transition-state theory on rev-vdW-DF2//r2SCAN+rVV10 predicts that the etch step NF3(g) → 2 F (each on 1 W) + NF (on 1 O) (NF3 breaking its N-F bond) on bare monoclinic WO3(001) (1.08 nm² cell) (remark: not checked against measurements) has a log10(rate/s⁻¹) per free site, from the gas at 1 Torr and 25 °C of -5.0, a log10(rate/s⁻¹) per free site, from the gas at 1 Torr and 250 °C of -2.4, a log10(rate/s⁻¹) per free site, from the gas at 1 Torr and 600 °C of -0.7, a log10 of the first-order rate constant in s⁻¹ for reaction of the adsorbed reactant at 25 °C of 2.1, a log10 of the first-order rate constant in s⁻¹ for reaction of the adsorbed reactant at 250 °C of 6.5 and a log10 of the first-order rate constant in s⁻¹ for reaction of the adsorbed reactant at 600 °C of 8.8.